Computed values

Compound & Symmetry & Theory & Remark & Energy of mixing from Sr4SiGeO8 and Ca4SiGeO8 in the F222 structure [meV/atom] \\
\hline
Sr3CaSiGeO8 & C2 & vdW-DF-cx & doubtful: it includes the strain energy of another functional's geometry & 8.382 \\